According to rev-vdW-DF2 on r2SCAN+rVV10 geometries, one Cl2 molecule in amorphous SiO2 of low density (at one cell's bottleneck, in a ring of 10 Si and 10 O atoms, centred 2.81 Å from the nearest atom of the undisturbed glass, closest contact Cl to O 2.98 Å) (remark: not checked against measurements; the glass is a bond-switching model) has a barrier to permeation (highest point of the easiest path through the glass, relative to the free gas) of -0.11 eV and a barrier to diffusion (highest point of the easiest path through the glass, relative to the lowest site) of 0.44 eV.

At the rev-vdW-DF2 on r2SCAN+rVV10 geometries level, one CH4 molecule in Si4O5N2 in non-crystalline form (bottleneck site of one cell, centred 1.94 Å from the nearest atom of the original gas-free glass, encircled by 9 Si, 2 N and 7 O ring atoms, nearest contact hydrogen to nitrogen at 2.05 Å) (remark: not checked against measurements; a learned potential made the glass) shows a barrier to permeation (highest point of the easiest path through the glass, relative to the free gas) of 2.96 eV and a barrier to diffusion (highest point of the easiest path through the glass, relative to the lowest site) of 2.77 eV.